{"formula": "Sr2Zn3GaSn4", "sg": "P-4m2", "xc": "PET-MAD-S 1.6 (machine-learned potential)", "lowest ω_opt(Γ) (< 0 if imaginary) [cm⁻¹]": 27.21}
{"formula": "Lu6ZnIn2", "sg": "P-62m", "xc": "PET-OMat-S (machine-learned potential)", "lowest ω_opt(Γ) (< 0 if imaginary) [cm⁻¹]": 40.55}
{"formula": "C20H28Cl2O4", "sg": "P21/c", "xc": "r²SCAN+D3(BJ)", "lowest ω_opt(Γ) (< 0 if imaginary) [cm⁻¹]": 19.88, "mean electronic dielectric constant ε∞": 2.547, "n∞ (orientational average)": 1.596}
{"formula": "Cu3Ni3Cd2", "sg": "Pmmm", "xc": "DFT-PBEsol", "lowest ω_opt(Γ) (< 0 if imaginary) [cm⁻¹]": 96.37}
{"formula": "Mo4Cr3WMn4Mg4", "sg": "P-43m", "xc": "SevenNet-l3i5 (machine-learned potential)", "lowest ω_opt(Γ) (< 0 if imaginary) [cm⁻¹]": -152.7}
{"formula": "FeV3P4", "sg": "Pm", "xc": "PET-OMat-S (machine-learned potential)", "lowest ω_opt(Γ) (< 0 if imaginary) [cm⁻¹]": 170.2}
{"formula": "KScS2", "sg": "P63/mmc", "xc": "MACE-MPA-0 (machine-learned potential)", "lowest ω_opt(Γ) (< 0 if imaginary) [cm⁻¹]": 54.47}
{"formula": "Ca3ZnO", "sg": "Pm-3m", "xc": "MACE-MPA-0 (machine-learned potential)", "lowest ω_opt(Γ) (< 0 if imaginary) [cm⁻¹]": 70.73}